rhombohedral Ta3C2H in No. 160
functional: DFT (r2SCAN)
computed band gap: 0.0 eV

tetragonal beryllium telluride (BeTe) in No. 136
functional: hybrid DFT (HSE06)
computed band gap: 2.6 eV
experiment: BeTe (F-43m): band gap 2.8 eV (indirect)